DFT results

At the DFT (PBE) level, Pt2Ru3 in I4/mmm, tetragonal ((001) biaxial strain, ε = +0.8%) shows a strain perpendicular to the (001) plane of -0.759 %. At the r2SCAN meta-GGA level, Ba2PbSnO6 in P4/mmm (+0.5% biaxial strain in the (001) plane) shows a strain perpendicular to the (001) plane of -0.280 %. According to DFT (PBEsol), FeCo2Ni in P4/mmm, tetragonal ((001) biaxial strain, ε = +2.4%) has a strain perpendicular to the (001) plane of -2.858 %. According to DFT (PBEsol), Fe2Si3 in P-4c2 (+1.5% biaxial strain in the (001) plane) has a strain perpendicular to the (001) plane of -1.061 %. According to DFT (PBEsol), rutile MgF2 in P42/mnm (+0.5% biaxial strain in the (001) plane) has a strain perpendicular to the (001) plane of -0.314 %. At the DFT (PBEsol) level, SrCaRu2O6 in I-42m (+1% biaxial strain in the (001) plane) shows a strain perpendicular to the (001) plane of -2.019 %. According to DFT (PBEsol), HfZrO4 in P-4m2, tetragonal ((001) biaxial strain, ε = +0.5%) has a strain perpendicular to the (001) plane of -0.204 %. According to DFT (PBEsol), Ta2Si3C5 in I-4m2, tetragonal ((001) biaxial strain, ε = +1.6%) has a strain perpendicular to the (001) plane of -1.589 %. According to DFT (PBEsol), Ba2SeS in P4/mmm, tetragonal ((001) biaxial strain, ε = +1.2%) has a strain perpendicular to the (001) plane of -0.352 %. At the DFT-LDA level, KLaTi2O6 in P4/mmm, tetragonal ((001) biaxial strain, ε = +2%) shows a strain perpendicular to the (001) plane of -1.389 %. At the r2SCAN meta-GGA level, CsSnBrI2 perovskite in P4/mmm, tetragonal ((001) biaxial strain, ε = -1.5%) shows a strain perpendicular to the (001) plane of 0.463 %. According to DFT (PBEsol), VNbO4 in I-4m2, tetragonal ((001) biaxial strain, ε = +1%) has a strain perpendicular to the (001) plane of -2.013 %. According to DFT (PBEsol), AgTlI2 in I4/mcm, tetragonal ((001) biaxial strain, ε = -0.5%) has a strain perpendicular to the (001) plane of 0.460 %. At the r2SCAN meta-GGA level, Ti2Ru3RhAl2 in P4/mmm, tetragonal ((001) biaxial strain, ε = +1%) shows a strain perpendicular to the (001) plane of -0.597 %. At the DFT (PBE) level, Sr2TiNbO6 in P4/mmm, tetragonal ((001) biaxial strain, ε = -1%) shows a strain perpendicular to the (001) plane of 0.585 %. According to r2SCAN meta-GGA, LuNi2Si2 in I4/mmm, tetragonal ((001) biaxial strain, ε = -3%) has a strain perpendicular to the (001) plane of 2.976 %.